Computed values

compound; space group; functional; result
potassium monofluorophosphate; Pnma, orthorhombic; r²SCAN; "highest phonon frequency ω_max 1231 cm^-1; highest LO phonon frequency at Γ 1231 cm^-1; average phonon frequency 368 cm^-1; Debye temperature ΘD based on the mean phonon frequency ⟨ω⟩ 705 K; largest phonon band gap 272 cm^-1; E_ZPE 68.4 meV atom⁻¹"
Ho3CuGeS7; P63; r²SCAN; "highest phonon frequency ω_max 436 cm^-1; highest LO phonon frequency at Γ 436 cm^-1; average phonon frequency 204 cm^-1; Debye temperature ΘD based on the mean phonon frequency ⟨ω⟩ 390 K; largest phonon band gap 30 cm^-1; E_ZPE 37.8 meV atom⁻¹"
AgIn5S8; F-43m; r²SCAN; "highest phonon frequency ω_max 366 cm^-1; average phonon frequency 186 cm^-1; Debye temperature ΘD based on the mean phonon frequency ⟨ω⟩ 356 K; largest phonon band gap 21 cm^-1; E_ZPE 34.5 meV atom⁻¹; constant-volume specific heat capacity at 298 K 0.343 kJ/(kg K)"
Sr₂Ga₂S₅; Pbca, orthorhombic; r²SCAN; "highest phonon frequency ω_max 403 cm^-1; highest LO phonon frequency at Γ 403 cm^-1; average phonon frequency 196 cm^-1; Debye temperature ΘD based on the mean phonon frequency ⟨ω⟩ 376 K; largest phonon band gap 31 cm^-1; E_ZPE 36.5 meV atom⁻¹"